DFT results

PBE predicts that a nanosheet of ordered WS1.5Se0.5 (+2% uniaxial strain along a shortest lattice vector) (remark: doubtful) has an electron affinity (EA) of 3.7 eV.
WC gives a nanosheet of CrBr3 (chromium tribromide) (+1.5% biaxial strain in its plane) an electron affinity (EA) of 4.9 eV.
r2SCAN predicts that a nanosheet of ordered Mg0.5Cd0.5Cl2 has an electron affinity (EA) of 3.5 eV.
HSE06 gives a nanosheet of BN (boron nitride) an electron affinity (EA) of 1.0 eV.
HSE03 gives a nanosheet of WS2 (tungsten disulfide) an electron affinity (EA) of 3.7 eV.
rSCAN gives a nanosheet of AlBSb2 an electron affinity (EA) of 4.1 eV.
r2SCAN+rVV10 gives a nanosheet of BiS6Sb3 an electron affinity (EA) of 5.1 eV.
MS2 predicts that a nanosheet of SnSe (tin monoselenide) (on the lattice of GeSe) has an electron affinity (EA) of 3.2 eV.
LDA predicts that a nanosheet of GeSb2Se2Te2 (remark: doubtful) has an electron affinity (EA) of 5.6 eV.
PBE predicts that a nanosheet of S8Sn3Zr (-1.5% uniaxial strain in its plane, at right angles to a shortest lattice vector) has an electron affinity (EA) of 5.8 eV.
HSE03 gives a nanosheet of S2Se2SnZr (+2% uniaxial strain along a shortest lattice vector, other dimensions held) (remark: doubtful) an electron affinity (EA) of 6.2 eV.
r2SCAN predicts that a sheet of SnGeF8 has an electron affinity (EA) of 6.5 eV.
LDA predicts that a sheet of GeBiSbTe4 (remark: doubtful) has an electron affinity (EA) of 5.2 eV.
PBEsol predicts that a nanosheet of ordered SnS0.25Se1.75 (remark: doubtful) has an electron affinity (EA) of 5.4 eV.
RPBE gives a sheet of NaGaI4 an electron affinity (EA) of 5.0 eV.
WC predicts that a nanosheet of ClCrP (+3% uniaxial strain in its plane, at right angles to a shortest lattice vector, other dimensions held) (remark: doubtful) has an electron affinity (EA) of 5.4 eV.